Simulation summary

When an N atom (in C6H23HfN6Ti; bonded to 2 H and Hf; accepting an H bond from N) of the adsorbed product of the step Hf-N-H* + Ti(NMe2)4 → Hf-N-Ti(NMe2)3* + HNMe2 (earlier: HfCl4 binds at N-H and loses Cl as HCl, then NH3 replaces the grafted group's Cl with NH2, releasing HCl (three times)) on β-Si₃N₄(0001) termination carrying 6.0 NH₂ + 6.0 NH per nm² (areal coverage of 0.67 per square nanometer) is calculated with r2SCAN ΔSCF on r2SCAN+rVV10 geometries (remark: not checked against measurements; the product may have lower forms), the core-level N 1s binding-energy shift (relative to N bonded to 3 H in gaseous NH3) is -4.67 eV, the initial-state part of the N 1s shift (relative to N bonded to 3 H in gaseous NH3) is -1.92 eV and the final-state (screening) part of the N 1s shift (relative to N bonded to 3 H in gaseous NH3) is -2.75 eV.

When an N atom (in C4H10N; bonded to H and C, and to Hf of the surface) of reacted SiH2(NHtBu)2 (split into C4H12NSi (on Hf and O) and C4H10N (on Hf)) on clean (1̄11) face of HfO₂ in the monoclinic phase (areal coverage of 0.76 per square nanometer) is calculated with PBEsol ΔSCF on r2SCAN+rVV10 geometries (remark: not checked against measurements; other products may be lower), the core-level N 1s binding-energy shift (relative to N bonded to H, C and Si in gaseous SiH2(NHtBu)2) is -1.36 eV.

When an N atom (in a molecule with no bond to the surface; bonded to 2 C and Hf; one of 4 alike) of intact adsorbed Hf(NEtMe)4 on non-crystalline SiO₂ carrying 4.1 Si-CH₃ terminations per nm² of surface (areal coverage of 0.69 per square nanometer) is calculated with PBEsol ΔSCF on r2SCAN+rVV10 geometries (remark: not checked against measurements; one small patch, and a learned potential made the glass), the core-level N 1s binding-energy shift (relative to N bonded to 2 C and Hf in gaseous Hf(NEtMe)4) is -0.66 eV.

We ran LAK ΔSCF on r2SCAN geometries on an N atom (bonded to 5 Ti at 2.02 to 2.13 Å; 2.7 Å from the defect's centre; 2.3 Å into the electrode from the electrode's outer plane) at Si on Ti's site (0.4 Å outside the electrode's outer plane) in a stack of TiN(001)/m-HfO₂(010)/TiN(001) (+3.7 O/nm²) (remark: atoms' shifts narrowly missed their lab check; one small model of the interface) and found that its core-level N 1s binding-energy shift (relative to the same atom without the defect) is -0.57 eV.

When an N atom (in N2; bonded to N, and to 3 Mo of the surface; one of 2 alike) of reacted N2O (split into N2 (on Mo) and O (on Mo)) on clean Mo(110) surface (areal coverage of 0.89 per square nanometer) is calculated with r2SCAN ΔSCF on r2SCAN+rVV10 geometries (remark: not checked against measurements; other products may be lower), the core-level N 1s binding-energy shift (relative to N bonded to N in gaseous N2O, after adding the adsorbate-free surface's work function) is -5.60 eV, the initial-state part of the N 1s shift (relative to N bonded to N in gaseous N2O, after adding the adsorbate-free surface's work function) is -0.07 eV and the final-state (screening) part of the N 1s shift (relative to N bonded to N in gaseous N2O, after adding the adsorbate-free surface's work function) is -5.53 eV.

When Al on Si's site next to interstitial H in Si2N2O (Cmc21) (charge 0, atom: N with 1 H at 1.03 Å, 2 Si at 1.78 to 1.79 Å and 1 Al at 1.96 Å, 1.0 Å from the defect) is calculated with HSE06 ΔSCF on r2SCAN geometries (remark: such values missed their lab check), the core-level N 1s binding-energy shift (relative to the perfect crystal) is 1.82 eV.

We ran r2SCAN ΔSCF on a Se-on-N substitution in wurtzite GaN (P6₃mc, No. 186) (charge +1, atom: N with 4 Ga at 1.91 to 1.96 Å, 3.3 Å from the defect) (remark: such values missed their lab check) and found that its core-level N 1s binding-energy shift (relative to the perfect crystal) is 0.45 eV, its initial-state part of the N 1s shift (relative to the perfect crystal) is 0.47 eV and its final-state (screening) part of the N 1s shift (relative to the perfect crystal) is -0.02 eV.

We ran r2SCAN ΔSCF on HSE06 geometries on an N atom (bonded to 1 H at 1.02 Å and 3 Al at 1.92 to 1.93 Å; 1.1 Å into the Al0.25Ga0.75N from the interface at the N face (000-1) of Al0.25Ga0.75N) in a stack of Al₀.₂₅Ga₀.₇₅N(0001)–Al₂O₃ interface structure (remark: atoms' shifts narrowly missed their lab check; one small model of the interface; the glass has partly ordered) and found that its core-level N 1s binding-energy shift (relative to the mean line inside the Al0.25Ga0.75N) is 0.78 eV.